Calculated properties

## amorphous SiO₂ surface carrying 4.1 × 10¹⁴ OH/cm², band of the umbrella of CH3 bonded to C (mixed with the wag of CH2 bonded to C and O; 2 modes per cell) at the reacting site after the step O-H* + SiMe3(OEt) → O-SiMe2(OEt)* + CH4, lateral cell size 1.5 nm²
rev-vdW-DF2 results
remark: not checked against measurements; one small patch, and a learned potential made the glass; the product may have lower forms
surface-normal component of the infrared intensity per cell: 1.2 km/mol